Calculated properties

PET-MAD-S 1.6 (machine-learned potential) predicts that tetragonal Y2O2Te (yttrium oxytelluride) (space group I4/mmm) (at 5 GPa) has an atomic volume of 18 Å³ per atom.